With r2SCAN+U, we obtain for Nd3Ni2Ta3O14 (space group C2, no. 5) (remark: 4f moments left out) a magnetic moment per atom of 0.0 μB per atom. Calculations on BaThO3 (barium thorate) (space group Pnma, no. 62) with r2SCAN yield an elastic shear modulus of 52 GPa and a Young's modulus of 136 GPa. Calculations on Li8InGa7Te16 (space group P1, no. 1) with r2SCAN+rVV10 yield a bulk modulus of 30 GPa. With r2SCAN, we obtain for TaTcSi (space group Pnma, no. 62) a V/N of 15 Å³ per atom. With r2SCAN+rVV10, we obtain for Sr11O8 (space group R-3m, no. 166) a V/N of 21 Å³ per atom. Calculations on the (112) face of Ca3AgHgN3 (space group I4mm, no. 107) with r2SCAN+rVV10 yield a surface formation energy of 1.0 J/m². Calculations on the (001) surface of TaW2N (space group P4/nmm) with r2SCAN yield a surface formation energy of 1.5 J/m². With r2SCAN, we obtain for Ba3Ru2O10 (space group P-1, no. 2) a site magnetic moment (max.) of 0.40 Bohr magnetons, a saturation magnetisation μ_0M_s of 0.00 T and an E(lowest non-FM order) − E(FM) of -33 meV per magnetic atom. With r2SCAN, we obtain for Ti3NiN (space group Cmcm) a root mean square Fermi velocity of 2.86 10⁵ m/s, an a-axis plasma energy ħω_p of 3.55 eV, a b-axis plasma frequency of 2.81 eV and a plasma frequency ωp along c of 2.81 eV. Calculations on ordered Sc0.5Al0.5N (space group Pna21, no. 33) (temperature: 300) with PET-MAD, anharmonic (SCPH), static frequency at 300 K, on a structure that the potential relaxed and DFT didn't yield a static-limit frequency of the softest q = 0 optical phonon at 300 K from SCPH with a machine-learned force field of 161 1/cm. Calculations on InGeAsS (space group R3m, no. 160) with r2SCAN+rVV10 yield an elastic shear modulus of 21 GPa and a Young's modulus of 52 GPa. With r2SCAN, we obtain for Bi2SnS4 (space group Pnma, no. 62) a crystallographic density Dx of 6.30 g/cm3, a signed distance to the hull of all other phases (positive above) of 34 meV/atom and an energy of cohesion of 3.19 eV per atom. Calculations on orthorhombic yttrium tungstate (space group Pbcn, no. 60) with Boltzmann equation in r2SCAN yield a mean phonon Γ/ω (r2SCAN, 300 K) of 25.7 %. With r2SCAN+rVV10, we obtain for RbInI2 (space group Pnma) an elastic shear modulus of 7 GPa and a Young's modulus of 17 GPa. With r2SCAN, we obtain for Sr4O3 (space group R-3m, no. 166) (spin-orbit: if heavy) a smallest principal value of the phonon-limited resistivity tensor at 300 K of 44.02 μΩ·cm, a resistivity anisotropy ρ_max/ρ_min of 10.82, a r2SCAN Ziman electron-phonon resistivity at 77 K, SOC-corrected where applicable of 8.40 μΩ·cm, a relative increase in electron-phonon resistivity with temperature at 300 K in r²SCAN (spin-orbit correction included, if any) of 0.380 % per K, a r2SCAN Drude scattering time τ of electrons at 300 K, including any SOC correction of 25.0 fs and a r2SCAN plasma energy including any spin-orbit correction of 1.76 eV. With r2SCAN+rVV10, we obtain for PbSe2 (lead diselenide) (space group I4/mcm, no. 140) an elastic shear modulus of 22 GPa and a Young's modulus of 59 GPa. Calculations on Mo2IrB6 (space group Cmcm, no. 63) with r2SCAN yield a bulk modulus of 307 GPa. Calculations on Ca4Sc3N5 (space group R-3m, no. 166) with PBEsol yield a resistivity ρ at 300 K of 6 μΩ·cm. Calculations on CsAsTe (space group P-421c, no. 114) with HSE06 yield a computed bandgap of 2.4 eV. With DD-r2SCANH with spin-orbit coupling, we obtain for BaTiO(BO3)F (space group P63, no. 173) an offset of the lowest direct gap above the band gap computed with DD-r²SCANH of 0.03 eV. With r2SCAN+rVV10, we obtain for the (10-2) surface of In4GaN5 (space group P21) a surface formation energy of 1.7 J/m². Calculations on Mo2CS2 (space group R-3m, no. 166) with r2SCAN+rVV10 yield a magnetic moment per atom of 0.0 μB per atom. Calculations on CsZnP (space group Cmce, no. 64) with r2SCAN+rVV10 yield an elastic shear modulus of 17 GPa and a Young's modulus of 44 GPa. Calculations on InSn3GeTe5 (space group R3m) with r2SCAN+rVV10 yield a ΔEf of -0.2 eV per atom. Calculations on YMg5Pd (space group Cmcm, no. 63) with r2SCAN yield a ΔEf of -0.3 eV per atom. Calculations on AuAlSiTe4 (space group I-4, no. 82) (temperature: 600, bands: hse06, carriers: holes, doping: 19) with AMSET without the carriers' screening of phonons (r2SCAN's bands fitted to HSE06's, with spin-orbit coupling) yield a μp at 600 K from AMSET of 102 cm2/V·s, an AMSET hole mobility along the second-best axis at 600 K of 110 cm2/V·s, a relative contribution of polar optical phonons to hole scattering in the pure crystal at 600 K of 91 %, a 1/τ_POP (holes, pure crystal, 600 K) of 36.1 per ps, a μp from AMSET at 600 K and 10¹⁹ holes/cm³ of 66 cm2/V·s and an electrical conductivity σ computed with AMSET for 10¹⁹ cm⁻³ hole doping at 600 K of 106 S/cm. With r2SCAN+rVV10, we obtain for CdI2-type germanium diiodide a bulk modulus of 18 GPa. Calculations on the (10-1) face of Pb4Sn2TaAsO13 (space group Pc, no. 7) with r2SCAN yield a surface formation energy of 0.8 J/m². Calculations on Mg2NiO3 (space group P-3m1, no. 164) with r2SCAN (remark: the magnetic order is undecided) yield a site magnetic moment (max.) of 1.64 Bohr magnetons, a saturation magnetisation μ_0M_s of 0.42 T and an E(lowest non-FM order) − E(FM) of 0.0 meV per magnetic atom. With r2SCAN, we obtain for the (311) surface of CoNiB (space group Fmmm) a surface formation energy of 2.5 J/m². With HSE06, we obtain for ordered GaSb0.75As0.25 (space group I-42m, no. 121) a computed bandgap of 0.9 eV. Experimentally, GaSb0.75As0.25 (alloy, F-43m) has a band gap of 0.68 eV (polycrystal, 300 K, optical). Calculations on alpha-gallium nitride with GW (G₀W₀@r2SCAN) yield a computed bandgap of 3.5 eV. When it is measured, the band gap is 3.44 eV (2H, direct).